Calculated properties

Q: What does HSE06 on r2SCAN geometries give for an O atom (bonded to 3 In and 1 Zn; 3.17 Å from the defect) at an O vacancy (charge 0; the missing O was bonded to 1 In, 1 Ga and 1 Zn; nearest metals In at 1.6 Å, Ga at 1.7 Å, Zn at 2.2 Å, Zn at 3.0 Å and Ga at 3.6 Å) in amorphous form of InGaZnO$_{4}$ (remark: such values missed their lab check; a learned potential made the glass)?
A: The ¹⁷O QCC (C_Q) is -2.83 MHz.